DFT results

CaF2(111), reaction Ca* + 2 F* + 2 HCOOH(g) → Ca vacancy + Ca(HCOO)2(g) + 2 HF(g) at a top Ca atom (originally bonded to 7 F), A = 1.52 nm² per surface cell by HSE06-D3(BJ)//r2SCAN+rVV10 (remark: r2SCAN+rVV10 missed its lab check on which materials etch) → overall energy of reaction per atom etched 5.56 eV
ZnF2(101), reaction Zn* + 2 F* + 2 Al(CH3)3(g) → Zn vacancy + Zn(CH3)2(g) + 2 AlF(CH3)2(g) at a top Zn atom (originally bonded to 5 F), 1.32 nm² cell by RPBE//r2SCAN+rVV10 (remark: r2SCAN+rVV10 missed its lab check on which materials etch) → overall energy of reaction per atom etched -0.37 eV
clean MgO(100), reaction Mg* + 2 iPrOH(g) → Mg vacancy holding 2 H + Mg(OiPr)2(g) at a top Mg atom (originally bonded to 5 O), A = 1.41 nm² per surface cell by ωB97M-V//r2SCAN+rVV10 (remark: r2SCAN+rVV10 missed its lab check on which materials etch) → overall energy of reaction per atom etched 2.82 eV
CuCl(110), reaction Cu* + Cl* + CO(g) → Cu vacancy + CuCl(CO)(g) at a top Cu atom (originally bonded to 3 Cl), A = 1.60 nm² per surface cell by HSE06-D3(BJ)//r2SCAN+rVV10 (remark: not checked against measurements; the whole slab distorted, so it may not be the real surface) → overall energy of reaction per atom etched 1.09 eV
bulk crystalline PdCl2 (Pnnm), etch reaction PdCl2(s) + 2 NMe3(g) → PdCl2(NMe3)2(g) by HSE06-D3(BJ)//r2SCAN+rVV10 (remark: only r2SCAN+rVV10 has a lab check's verdict) → overall energy of reaction per atom etched -0.47 eV
(101) facet of anatase TiO2, fluorinated with 10.3 F per nm², reaction Ti* + 4 F* + 3 H2(g) → Ti vacancy + TiH3F(g) + 3 HF(g) at a top Ti atom (originally bonded to 4 O and 2 F), A = 1.16 nm² per surface cell by rev-vdW-DF2//r2SCAN+rVV10 (remark: r2SCAN+rVV10 missed its lab check on which materials etch) → overall energy of reaction per atom etched 9.50 eV
SnF4(001), reaction Sn* + 4 F* + 4 H2O(g) → Sn vacancy + Sn(OH)4(g) + 4 HF(g) at a top Sn atom (originally bonded to 6 F), 1.65 nm² cell by RPBE//r2SCAN+rVV10 (remark: r2SCAN+rVV10 missed its lab check on which materials etch) → overall energy of reaction per atom etched 2.65 eV
clean Cu2O(111), reaction Cu* + HCl(g) + 2 pyridine(g) → Cu vacancy holding 1 H + CuCl(py)2(g) (py = pyridine) at a top Cu atom (originally bonded to 1 O), A = 1.24 nm² per surface cell by rev-vdW-DF2//r2SCAN+rVV10 (remark: not checked against measurements; its electronic state is in doubt) → overall energy of reaction per atom etched -1.05 eV
alpha-AlF3 (01-12), 6-fold coordinated site, reaction Al* + 3 F* + 2 HCl(g) → Al vacancy + AlFCl2(g) + 2 HF(g) at a top Al atom (originally bonded to 6 F), A = 1.92 nm² per surface cell by HSE06-D3(BJ)//r2SCAN+rVV10 (remark: r2SCAN+rVV10 missed its lab check on which materials etch) → overall energy of reaction per atom etched 5.61 eV
NiCl2(10-14) with one added NiCl2 unit, reaction Ni* + 2 Cl* + 2 NMe3(g) → NiCl2(NMe3)2(g) at the added Ni atom (originally bonded to 4 Cl), A = 1.44 nm² per surface cell by rev-vdW-DF2//r2SCAN+rVV10 (remark: not checked against measurements) → overall energy of reaction per atom etched -1.10 eV
fluorinated (110)-oriented rutile SnO2 with a surface fluorine concentration of 9.3 atoms nm⁻², reaction Sn* + 4 F* + 3 SiBr4(g) → Sn vacancy + SnFBr3(g) + 3 SiFBr3(g) at a top Sn atom (originally bonded to 5 O and 1 F), A = 1.29 nm² per surface cell by RPBE//r2SCAN+rVV10 (remark: r2SCAN+rVV10 missed its lab check on which materials etch; sensitive to the slab's thickness) → overall energy of reaction per atom etched -0.31 eV
MgCl2(10-14), reaction Mg* + 2 Cl* + 2 CH3COOH(g) → Mg vacancy + Mg(CH3COO)2(g) + 2 HCl(g) at a top Mg atom (originally bonded to 5 Cl), 1.56 nm² cell by HSE06-D3(BJ)//r2SCAN+rVV10 (remark: r2SCAN+rVV10 missed its lab check on which materials etch) → overall energy of reaction per atom etched 3.06 eV
F-covered monoclinic ZrO2(-111), 18.0 F atoms/nm², reaction Zr* + 4 F* + 4 HCl(g) → Zr vacancy + ZrCl4(g) + 4 HF(g) at a top Zr atom (originally bonded to 6 F; already out on the surface, 6.4 Å from its lattice site), rebuilt surface geometry, in-plane cell area 1.33 nm² by ωB97M-V//r2SCAN+rVV10 (remark: r2SCAN+rVV10 missed its lab check on which materials etch; the surface has many rebuilt forms, and lower ones may exist; the surface is metastable, as it has a lower form) → overall energy of reaction per atom etched 3.41 eV
LaCl3(10-10), reaction La* + 3 Cl* + CF3COOH(g) → La vacancy + LaCl2(CF3COO)(g) + HCl(g) at a top La atom (originally bonded to 8 Cl), A = 1.96 nm² per surface cell by HSE06-D3(BJ)//r2SCAN+rVV10 (remark: r2SCAN+rVV10 missed its lab check on which materials etch) → overall energy of reaction per atom etched 4.88 eV
β-ZrF4 (-111) surface, reaction Zr* + 4 F* + 4 HBr(g) → Zr vacancy + ZrBr4(g) + 4 HF(g) at a top Zr atom (originally bonded to 6 F), A = 1.80 nm² per surface cell by RPBE//r2SCAN+rVV10 (remark: r2SCAN+rVV10 missed its lab check on which materials etch) → overall energy of reaction per atom etched 1.46 eV
clean bixbyite Sc2O3(111), reaction Sc* + 3 CH3COOH(g) → Sc vacancy holding 3 H + Sc(CH3COO)3(g) at a top Sc atom (originally bonded to 5 O), A = 1.67 nm² per surface cell by RPBE//r2SCAN+rVV10 (remark: r2SCAN+rVV10 missed its lab check on which materials etch) → overall energy of reaction per atom etched -0.67 eV
β-PbF2(111), reaction Pb* + 2 F* + 2 pyridine(g) → Pb vacancy + PbF2(py)2(g) (py = pyridine) at a top Pb atom (originally bonded to 7 F), 1.35 nm² cell by ωB97M-V//r2SCAN+rVV10 (remark: not checked against measurements; the vacancy's form may be peculiar to r2SCAN+rVV10) → overall energy of reaction per atom etched 1.37 eV
clean CaO(100), reaction Ca* + 2 Hhfac(g) → Ca vacancy holding 2 H + Ca(hfac)2(g) at a top Ca atom (originally bonded to 5 O), A = 1.37 nm² per surface cell by r2SCAN+rVV10 (remark: this method missed its lab check on which materials etch) → overall energy of reaction per atom etched -1.06 eV
fluorinated bixbyite Y2O3(111), with 3.1 F per nm², reaction Y* + 3 F* + pyridine(g) → Y vacancy + YF3(py)(g) (py = pyridine) at a top Y atom (originally bonded to 3 O and 3 F), 1.94 nm² cell by rev-vdW-DF2//r2SCAN+rVV10 (remark: not checked against measurements) → overall energy of reaction per atom etched 6.44 eV
CoCl2(10-14) with one added CoCl2 unit, reaction Co* + 2 Cl* + Hhfac(g) → CoCl(hfac)(g) + HCl(g) at the added Co atom (originally bonded to 4 Cl), A = 1.49 nm² per surface cell by rev-vdW-DF2//r2SCAN+rVV10 (remark: r2SCAN+rVV10 missed its lab check on which materials etch) → overall energy of reaction per atom etched 0.97 eV
crystalline Fe (Im-3m), etch reaction Fe(s) + 2 HCl(g) + 2 N2H4(g) → FeCl2(N2H4)2(g) + H2(g) by rev-vdW-DF2//r2SCAN+rVV10 (remark: only r2SCAN+rVV10 has a lab check's verdict) → overall energy of reaction per atom etched -1.25 eV
ScF3(100) at its fivefold site, reaction Sc* + 3 F* + THF(g) → Sc vacancy + ScF3(THF)(g) at a top Sc atom (originally bonded to 5 F), 1.62 nm² cell by ωB97M-V//r2SCAN+rVV10 (remark: not checked against measurements; includes a rearrangement of the surface; the vacancy's form may be peculiar to r2SCAN+rVV10) → overall energy of reaction per atom etched 3.94 eV
bulk crystalline CoO (Fm-3m), etch reaction CoO(s) + 2 HCl(g) + 2 pyridine(g) → CoCl2(py)2(g) + H2O(g) (py = pyridine) by HSE06-D3(BJ)//r2SCAN+rVV10 (remark: only r2SCAN+rVV10 has a lab check's verdict) → overall energy of reaction per atom etched -2.04 eV
bulk crystalline HfF4 (C2/c), etch reaction HfF4(s) + 4 NH3(g) → Hf(NH2)4(g) + 4 HF(g) by HSE06-D3(BJ)//r2SCAN+rVV10 (remark: only r2SCAN+rVV10 has a lab check's verdict) → overall energy of reaction per atom etched 7.11 eV
HfF4(-111), reaction Hf* + 4 F* + SiH4(g) → Hf vacancy + HfHF3(g) + SiH3F(g) at a top Hf atom (originally bonded to 6 F), A = 1.78 nm² per surface cell by r2SCAN+rVV10 (remark: this method missed its lab check on which materials etch) → overall energy of reaction per atom etched 3.96 eV
LiF(100), reaction Li* + F* + PEt3(g) → Li vacancy + LiF(PEt3)(g) at a top Li atom (originally bonded to 5 F), A = 1.18 nm² per surface cell by HSE06-D3(BJ)//r2SCAN+rVV10 (remark: not checked against measurements) → overall energy of reaction per atom etched 3.37 eV
bulk crystalline CuBr (F-43m), etch reaction CuBr(s) + Hhfac(g) → Cu(hfac)(g) + HBr(g) by r2SCAN+rVV10 → overall energy of reaction per atom etched 2.71 eV
InF3(01-12), reaction In* + 3 F* + PEt3(g) → In vacancy + InF3(PEt3)(g) at a top In atom (originally bonded to 6 F), A = 1.17 nm² per surface cell by rev-vdW-DF2//r2SCAN+rVV10 (remark: not checked against measurements) → overall energy of reaction per atom etched 2.56 eV
CuCl2(001), reaction Cu* + 2 Cl* + PEt3(g) → Cu vacancy + CuCl2(PEt3)(g) at a top Cu atom (originally bonded to 4 Cl), A = 1.67 nm² per surface cell by HSE06-D3(BJ)//r2SCAN+rVV10 (remark: not checked against measurements; a lower magnetic state may exist; its electronic state is in doubt) → overall energy of reaction per atom etched 1.66 eV
amorphous GaF3, reaction Ga* + 3 F* + HCOOH(g) → Ga vacancy + GaF2(HCOO)(g) + HF(g) at a top Ga atom (originally bonded to 5 F), 1.39 nm² cell by rev-vdW-DF2//r2SCAN+rVV10 (remark: r2SCAN+rVV10 missed its lab check on which materials etch; one site of one small amorphous model) → overall energy of reaction per atom etched 2.07 eV
BaF2(111), reaction Ba* + 2 F* + 2 Ga(NMe2)3(g) → Ba vacancy + Ba(NMe2)2(g) + 2 GaF(NMe2)2(g) at a top Ba atom (originally bonded to 7 F), A = 1.48 nm² per surface cell by HSE06-D3(BJ)//r2SCAN+rVV10 (remark: r2SCAN+rVV10 missed its lab check on which materials etch) → overall energy of reaction per atom etched 7.78 eV
MgF2(110), reaction Mg* + 2 F* + 2 Si(CH3)3(OCH3)(g) → Mg vacancy + Mg(OCH3)2(g) + 2 SiF(CH3)3(g) at a top Mg atom (originally bonded to 5 F), A = 1.58 nm² per surface cell by r2SCAN+rVV10 (remark: this method missed its lab check on which materials etch) → overall energy of reaction per atom etched 6.46 eV